- HfTi3 (P4/mmm): DFT-PBE average volume per atom 18.7 A^3/atom
- SnSiO4 (#82), F incorporated on the O sublattice, 12.5% F substitution: DFT-PBEsol (remark: doubtful) highest spin magnetic moment among all atomic sites 0.138 μB
- rutile VO2 (P42/mnm), (100) surface, 9.1 Å film: PW91 workfunction 5.72 eV [observed: VO2 (P21/c): work function 4.81 eV]
- HfNi intermetallic, slab cut parallel to the (001) plane, ~10 Å thick, outermost Hf replaced by Ti: DFT-PBE workfunction 4.05 eV
- Cd2SSe(100) (#31), thickness t = 8.4 Å: LAK calculated lowest direct bandgap 2.120 eV
- thortveitite-type Y2Si2O7(110), thickness t = 10.8 Å: DFT-PBE mean distance to the closest neighbouring atom 1.749 angstrom, vertical distance between the film's topmost and bottommost nuclei 9.703 angstrom, shortest interatomic distance 1.629 angstrom
- RbKCu2O4 (rubidium potassium copper oxide) (#38), (010) slab, thickness t = 7.0 Å: DFT-PBEsol CBM depth below vacuum 3.62 eV
- LiCu3Al4O8 (C2), neutral O vacancy (site 1 of 4), 32-atom cell, from the pure elements: DFT-r2SCAN (remark: doubtful: it includes the strain energy of another functional's geometry) energy of formation 4.61 eV
- GeSi2O6 (C2), Al substituting for Si, 1 in 8: WC total spin magnetic moment of the cell 1 μB, highest spin magnetic moment among all atomic sites 0.224 μB
- Ba2TiPbO6 (barium titanium lead oxide) (#225), N incorporated on the O sublattice, 16.7% N substitution: DFT-r2SCAN total spin magnetic moment of the cell 1 μB, highest spin magnetic moment among all atomic sites 0.325 μB
- Sb2Se2Te (#160), ultrathin sheet, thickness of 2 layers: PET-OMAD-S+D3(BJ) (machine-learned potential) cleavage energy Ecl 0.74 J m⁻²
- wurtzite CuCl(11-20) (#186), thickness t = 5.7 Å: DFT-PBE CBM depth below vacuum 3.39 eV
- Li2BiSbO6 (#146): WC calculated Eg 1.59 eV
- CdZnO2 (cadmium zinc oxide) (#160), (11-20) slab, thickness t = 8.4 Å: PBE+D3(BJ) CBM depth below vacuum 4.62 eV
- NiZnSe2 (nickel zinc selenide) (#166), (11-20) slab, thickness t = 5.4 Å: DFT-PBE near-Fermi-level density of states (DOS, window half-width ≈ 0.2 eV) 0.722 states/eV per atom
- K4Se3S3 (P1): HSE06+D3(BJ) (remark: doubtful: it includes the strain energy of another functional's geometry) energy relative to the composition-weighted average of K2S3 and K2Se3 in their Cmc21 forms 29.09 meV atom⁻¹
- TiNbCo4 (F-43m), neutral Nb-on-Ti antisite, 24-atom cell, from the pure elements: PET-OMat-S (machine-learned potential) energy of formation 0.51 eV
- phenacite-type Ge3N4, neutral Ge interstitial, periodic cell with 42 atoms: AM05 (remark: doubtful: the moment doesn't fit the electron count, so bands are partly filled on this k-mesh) calculated largest eigenvalue gap in the neighborhood of the Fermi level 2.144 eV, calculated highest occupied to lowest unoccupied eigenvalue gap 0.000 eV
- beta-AlGaO3 (C2/m), (100) surface, 11.8 Å film: PET-MAD-S 1.6+D3(BJ) (machine-learned potential) surface energy per unit area 1.03 J m⁻²
- SnSi2GeO8 (#6): PBE+D3(BJ) (remark: doubtful: it includes the strain energy of another functional's geometry) energy relative to the composition-weighted average of SnSi3O8 and SnGe3O8 in their P2/m forms 12.13 meV atom⁻¹
- W2MoS6 (tungsten molybdenum sulfide) (#8), ultrathin sheet, 1L nanosheet: PBE+D3(BJ) mean distance to the closest neighbouring atom 2.406 angstrom, vertical distance between the top and bottom atoms 3.149 angstrom, unit cell dimension a 3.158 angstrom, b-axis length 16.41 angstrom
- Na2TaNbO6 (sodium tantalum niobium oxide) (#148), neutral Nb monovacancy, 40-atom supercell, elemental reference states: DFT-PBEsol energy of formation 17.87 eV
- Fe4Co intermetallic (#12), (100) slab, thickness t = 10.5 Å: MEAM (force field) surface energy per unit area 2.40 J m⁻²
- NaTl-type LiCd(111), thickness t = 7.6 Å: rSCAN (remark: doubtful: it includes the strain energy of another functional's geometry) surface energy per unit area 1.14 J m⁻²
- MnBi2Te4 (manganese bismuth telluride), ultrathin sheet: DFT-PBE VBM depth below vacuum 3.82 eV
- NaScCl4 (sodium scandium chloride) (#60), Br incorporated on the Cl sublattice (next to 1 Sc), 1/16 substitution: HSEsol calculated largest eigenvalue gap in the neighborhood of the Fermi level 4.922 eV, calculated highest occupied to lowest unoccupied eigenvalue gap 4.922 eV
- In2GaAlN4 (indium gallium aluminum nitride) (#82), neutral Al-on-In antisite (site 2 of 2), periodic cell with 32 atoms: HSE06@PBE calculated largest eigenvalue gap in the neighborhood of the Fermi level 2.150 eV, calculated highest occupied to lowest unoccupied eigenvalue gap 2.150 eV
- MnFeNi2 (I-4m2), (100) surface, 5.3 Å film: DFT-PBEsol workfunction 4.14 eV
- Ga5AlP5As (#6), Sn incorporated on the Ga sublattice (site 1 of 5), 1/10 substitution: PBE+D3(BJ) (remark: doubtful: it includes the strain energy of another functional's geometry) substitutional energy 1.83 eV
- SnGeSe2 (Pmc21), sheet, 3 layers: HSE06@PBE calculated lowest direct bandgap 1.248 eV
- MnP-type PdSi(010) (#62), thickness t = 5.2 Å: DFT-PBEsol surface energy per unit area 1.54 J m⁻²
- La2H5 (lanthanum hydride) (#141), neutral H monovacancy (14-fold site), 28-atom cell, La-rich growth conditions: DFT (LDA) (remark: doubtful: it includes the strain energy of another functional's geometry) energy of formation -0.43 eV